interstitial H at the coincidence interface of Al-terminated θ-CuAl2(001) with O-terminated α-quartz SiO2(0001), most stable site, one solute atom per 1.08 nm², matched at 3:5 surface cells, rotated by 15°, SiO2 strained by 3.5% and -0.4%; r2SCAN meta-GGA (remark: an idealized interface, with no sites tried inside the SiO2; the partner has distorted); d_min(H-Al) at the H solute 1.71 Å; V_Voronoi of the H solute 14.6 Å3